Calculated properties

DFT-PBEsol run on body-centered tetragonal ZnO (100) surface, 5.5 Å thick film finished: electron affinity (EA) = 4.03 eV [measured: ZnO (P63mc): electron affinity 4.3 eV]
DFT-PBE run on Si₂CGe (space group P3m1), point defect P_C, site fraction 1/9 finished: lattice parameter a = 3.595 Å, cell parameter along the c axis = 5.976 Å, avg. dopant–NN distance (4 neighbors) = 2.408 Å, change in cell volume per atom = 3.506 %